Simulation summary

Crystal  Symmetry  Case  lab value  Method  Remark  Surface formation energy [J m-2]
(001)-oriented epsilon-Cu3Sn surface  Pmmn, orthorhombic  9.6-Å-thick slab  -  PBE  doubtful: it includes the strain energy of another functional's geometry  0.7
(110)-oriented fluorite-type PtAl2 surface  -  8.3-Å-thick slab  -  optB86b-vdW  doubtful: it includes the strain energy of another functional's geometry  1.6
CoAuTl2Al2  R-3m  (11-20) surface, 6.3 Å film  -  r2SCAN  doubtful: it includes the strain energy of another functional's geometry  1.0
(11-20)-oriented Pb3Ge2Si surface  P3m1, trigonal  4.5-Å-thick slab  -  PBE  -  0.4
(010)-oriented orthorhombic ZnGeN2 surface  -  16.2-Å-thick slab  -  PBE  -  1.6
AlB2-type VB2  P6/mmm  (11-20) surface, 9.0 Å film  -  MS2  doubtful: it includes the strain energy of another functional's geometry  3.3
(11-20)-oriented Co2AsI surface  P-6m2, hexagonal  5.4-Å-thick slab  -  PBE  doubtful: it includes the strain energy of another functional's geometry  0.3
(11-20)-oriented AlBN2 surface  P3m1, trigonal  5.7-Å-thick slab  -  PBEsol  -  0.9
(100)-oriented β-AlGaO3 surface  C2/m, monoclinic  17.7-Å-thick slab  -  LDA  doubtful: it includes the strain energy of another functional's geometry  1.1
(100)-oriented LiFeP surface  P4/nmm, tetragonal  9.1-Å-thick slab  -  PET-OMat-S (machine-learned potential)  -  1.5
(100)-oriented AgAl6 surface  C2/m, monoclinic  13.0-Å-thick slab  -  MACE-MPA-0 (machine-learned potential)  -  1.0
(010)-oriented Ni2GeSi surface  P21/m, monoclinic  5.1-Å-thick slab  -  PBEsol  -  1.8
β-Ga2O3  C2/m  (100) surface, 6.1 Å film  -  PBE+D4  doubtful: it includes the strain energy of another functional's geometry  0.8
(11-20)-oriented CdHgSe2 surface  P3m1, trigonal  4.3-Å-thick slab  -  PBE  doubtful: it includes the strain energy of another functional's geometry  0.1
(110)-oriented PdSi surface  P4/nmm, tetragonal  9.6-Å-thick slab  -  PBE  -  0.7
V3B4  Immm  (100) surface, 4.4 Å film  -  PBEsol  -  4.2
(11-20)-oriented WP surface  P-6m2, hexagonal  11.2-Å-thick slab  -  rVV10  doubtful: it includes the strain energy of another functional's geometry  2.4
(11-20)-oriented Al4P3As surface  R3m, rhombohedral  9.8-Å-thick slab  -  PBE  -  0.8
(0001)-oriented ilmenite-type MgGeO3 surface  -  13.9-Å-thick slab  -  PBEsol  doubtful: it includes the strain energy of another functional's geometry  1.0
(001)-oriented rutile IrO2 surface  -  4.8-Å-thick slab  -  rVV10  doubtful: it includes the strain energy of another functional's geometry  2.8
(100)-oriented YSc2InN4 surface  I-4m2, tetragonal  11.6-Å-thick slab  -  PET-OMAD-S (machine-learned potential)  -  1.0
(11-20)-oriented In2GaAs3 surface  P3m1, trigonal  6.3-Å-thick slab  -  PBEsol  -  0.6
(100)-oriented LaZnSbO surface  P4/nmm, tetragonal  6.3-Å-thick slab  -  optB88-vdW  doubtful: it includes the strain energy of another functional's geometry  1.0
(0001)-oriented hexagonal close-packed Pb surface  -  8.8-Å-thick slab  Pb (Fm-3m): mean surface energy = 0.56 J/m² (generally measured just below melting point)  WC  -  0.5
PdPb2  I4/mcm  (101) surface, 11.1 Å film  -  PET-OMAD-S (machine-learned potential)  -  0.6
(001)-oriented rock-salt MgSe surface  -  16.3-Å-thick slab  -  MACE-MPA-0+D3(BJ) (machine-learned potential)  -  0.6
(100)-oriented BAl2P2As surface  Imm2, orthorhombic  5.5-Å-thick slab  -  SCAN  doubtful: it includes the strain energy of another functional's geometry  1.1
(110)-oriented Al surface  Fm-3m, cubic  12.8-Å-thick slab  Al (Fm-3m): mean surface energy = 1.08 J/m² (at the melting point)  PBE  doubtful: it includes the strain energy of another functional's geometry  1.0
β-Si3N4  P63/m  (0001) surface, 7.3 Å film  Si3N4 (phase not stated): mean surface energy = 1.8 J/m² (powder, clean, not oxidised)  PBE  doubtful: it includes the strain energy of another functional's geometry  2.7
(11-20)-oriented Ag2In surface  R3m, rhombohedral  4.5-Å-thick slab  -  r2SCAN  doubtful: it includes the strain energy of another functional's geometry  0.7
In2GaNSb2  I-4m2  (100) surface, 8.2 Å film  -  PBEsol  -  0.4
(11-20)-oriented AlNb2 surface  P63/mmc, hexagonal  9.3-Å-thick slab  -  SevenNet-0 (machine-learned potential)  -  2.0